tetragonal LiBa2LaTi4O12 (I4/mmm) was studied in r2SCAN0, where its computed band gap equals 4.5 eV.
ScGaAl2N4 (Pm) (+2.25% uniaxial strain along [010]) was studied in HSE06, where its computed band gap equals 4.3 eV.
tetragonal CoPdGe (P4/nmm) (lattice parameters set to IrPdGe values) was studied in PBEsol, where its computed band gap equals 0.0 eV.
Within PBE, trigonal CdZn5O6 (P3m1) is found to have a computed band gap of 0.2 eV.